Simulation summary

Crystal	Space group	Case	Theory	Remark	E_mig [eV]	Migration volume (positive if pressure raises the barrier) [Å^3]	Biaxial strain sensitivity of the activation energy for migration, (001) plane, tension positive, signed minimum over orientations [meV/%]	Rate of change of the diffusion barrier with equibiaxial tensile strain in the (001) plane, highest value over orientations [meV/%]	Minimum strain derivative of the migration barrier over orientations, uniaxial stress along [110] (tensile strain positive) [meV/%]	Maximum strain derivative of the migration barrier over orientations, uniaxial stress along [110] (tensile strain positive) [meV/%]
zinc-blende GaP	F-43m	Ti migration by the vacancy mechanism, path: the lowest for long-range travel, on Ga's site, paired with a vacancy of Ga, charge -2	r²SCAN	not checked against measurements	1.96	0.5	-54	59	-41	49